DFT results

TiGeO4 in Cmmm, at 600 K
functional: DFT-r2SCAN
median speed (heat carriers along the best direction): 4.4 km/s
median lifetime (heat carriers along the best direction): 1.3 ps

orthorhombic Nb4SiTe4 in Pbam, at 600 K
functional: r²SCAN+rVV10
median speed (heat carriers along the best direction): 2.2 km/s
median lifetime (heat carriers along the best direction): 14 ps

orthorhombic CrSmS3 in Pnma, at 600 K
functional: DFT-r2SCAN
median speed (heat carriers along the worst direction): 2.0 km/s
median lifetime (heat carriers along the worst direction): 6.6 ps

orthorhombic Pd3Rb2S4 in Fmmm, at 600 K
functional: DFT-r2SCAN
median speed (heat carriers along the worst direction): 1.0 km/s
median lifetime (heat carriers along the worst direction): 5.4 ps

monoclinic PdTa2Se2S4 in C2/m, at 300 K
functional: r²SCAN+rVV10
median speed (heat carriers along the worst direction): 1.1 km/s
median lifetime (heat carriers along the worst direction): 81 ps

trigonal MoWSeS3 in P3m1, at 300 K
functional: r²SCAN+rVV10
median speed (heat carriers along the best direction): 2.6 km/s
median lifetime (heat carriers along the best direction): 55 ps

triclinic NbS2Br2 in P-1, at 600 K
functional: r²SCAN+rVV10
median speed (heat carriers along the best direction): 2.2 km/s
median lifetime (heat carriers along the best direction): 7.1 ps

monoclinic HfSrTe3 in C2/m, at 600 K
functional: r²SCAN+rVV10
median speed (heat carriers along the best direction): 1.2 km/s
median lifetime (heat carriers along the best direction): 7.0 ps

monoclinic NbS2Cl2 in C2/m, at 600 K
functional: r²SCAN+rVV10
median speed (heat carriers along the best direction): 2.9 km/s
median lifetime (heat carriers along the best direction): 7.0 ps

trigonal IrMgKCl6 in P-31c, at 300 K
functional: r²SCAN+rVV10
median speed (heat carriers along the best direction): 1.6 km/s
median lifetime (heat carriers along the best direction): 6.4 ps

AgZnIrF6 in P-31c, at 300 K
functional: DFT-r2SCAN
median speed (heat carriers along the worst direction): 1.2 km/s
median lifetime (heat carriers along the worst direction): 6.3 ps

1T-PtS2 in P-3m1, at 300 K
functional: r²SCAN+rVV10
median speed (heat carriers along the best direction): 2.7 km/s
median lifetime (heat carriers along the best direction): 46 ps